Computed values

r2SCAN meta-GGA run on monoclinic PtCuZn3 (#15) finished: density of states within about 0.4 eV of the Fermi energy = 0.277 states/eV per atom
r2SCAN+rVV10 run on Ni3Si (Pm-3m), Ti substituting for Ni, 1 in 24 finished: density of states within about 0.4 eV of the Fermi energy = 0.567 states/eV per atom